Simulation summary

CaPt3O4 (calcium platinum oxide) (Pm-3n), neutral Ca monovacancy, 32-atom cell | PBE | density of states within about 0.4 eV of the Fermi energy: 0.226 states/eV per atom
TiWAl3Sn intermetallic (Fdd2) | PBEsol | density of states within about 0.4 eV of the Fermi energy: 0.619 states/eV per atom
α-Ti (P63/mmc) | TPSS | density of states within about 0.4 eV of the Fermi energy: 1.234 states/eV per atom
MoAl5 intermetallic (P6322), neutral Al-on-Mo antisite, 48-atom cell | r2SCAN | density of states within about 0.4 eV of the Fermi energy: 0.265 states/eV per atom
Ni2ZnGe (nickel zinc germanide) (Fm-3m), neutral Ge monovacancy, 32-atom cell | PBEsol | density of states within about 0.4 eV of the Fermi energy: 0.544 states/eV per atom
LaTh3Zn2 intermetallic (Fmm2) | r2SCAN | density of states within about 0.4 eV of the Fermi energy: 1.106 states/eV per atom | maximum phonon frequency at Γ (simulation cell): 158.3 1/cm | mixing energy relative to Th2Zn and La2Zn in the I4/mcm structure: 28.84 meV atom⁻¹
Si5C (I-4m2), N substituting for C, 1 in 5 | PBEsol | density of states within about 0.4 eV of the Fermi energy: 0.137 states/eV per atom
Ta3W3N4 (tantalum tungsten nitride) (P4mm) | LDA | density of states within about 0.4 eV of the Fermi energy: 0.301 states/eV per atom